crystal, symmetry, case, method, result
N2 Pb1 Ti4 Zn1, P-6m2, -0.8% isotropic strain within the (0001) plane, r2SCAN, volume 14 Å³ per atom
Mo3 W4, I4/mmm, -, MACE-MPA-0 (machine-learned potential), volume 16 Å³ per atom
Be2 Cd1 Hg1 Se4, I-42m, -, PBEsol, lowest optical phonon at the zone centre (negative if imaginary) 54.17 cm⁻¹
Fe4 Ga1 In3 Ir8, Pm-3m, -, AM05, net magnetic moment 1.1 μB per atom
Fe4 Hf1 Pt1, F-43m, ↑↑↓↓, PBEsol+SOC, "density of states within about 0.2 eV of the Fermi level 1.678 states/eV per atom; largest spin moment on one atom 1.523 μB; largest orbital moment on one atom, in size 0.040 μB; energy relative to the parallel start 185.1 meV per Fe atom"
CsV2S2O, P4/mmm, -, r2SCAN+D3(BJ)-ATM, net magnetic moment 0.0 μB per atom
NiPbH6, R-3m, -, B1WC, computed band gap 3.1 eV
Pb3 S1 Se1 Te1, C2/m, -2.4% isotropic strain within the (100) plane, MACE-MPA-0 (machine-learned potential), volume 30 Å³ per atom